First-principles data

formula	space group	functional	remark	result
Al₂BAs₃	Imm2, no. 44	PBEsol	doubtful	mean electronic relative permittivity 10.83; long-wavelength refractive index (mean over directions) 3.292
YRu2BP	Cmcm	r2SCAN	-	density of states within about 0.2 eV of the Fermi level 0.448 states/eV per atom; shear modulus (Hill average) 75.17 GPa; Young's modulus (Hill average) 199.5 GPa; Poisson's ratio (Hill average) 0.327; longitudinal speed of sound in a polycrystal 6.294 km/s; transverse speed of sound in a polycrystal 3.192 km/s
Pd8Si2Bi	C2/m	PBEsol	-	volume 15.3 Å³ per atom
TaMoIrRh	Pmmm, no. 47	OFR2	doubtful	mean Fermi velocity 5.573 10⁵ m/s